{"compound": "W(110) surface covered by half a monolayer of oxygen on triply coordinated sites in a (2×1) pattern", "system": "MoOCl4 adsorbed, surface cell area 1.13 nm²", "method": "r²SCAN+rVV10", "remark": "a structure isn't fully relaxed; includes a rearrangement of the surface", "shortest distance from the molecule's Mo to the surface's W [Å]": 2.78, "shortest distance from the molecule's O to the surface's W [Å]": 2.04, "shortest distance from the molecule's Cl to the surface's W [Å]": 2.46, "elongation of the molecule's most stretched Mo-O bond on adsorption [%]": 18, "net Bader charge of the adsorbed molecule [e]": -1.55}